DFT results

TaGa3Ca3Si2O14 (P321)
functional: r²SCAN
density: 4.63 g/cm³
energy above competing phases: 4 meV/atom
cohesive energy: 6.03 eV/atom
lab value: density = 4.63 g/cm³ (langasite type, single crystal, 298 K)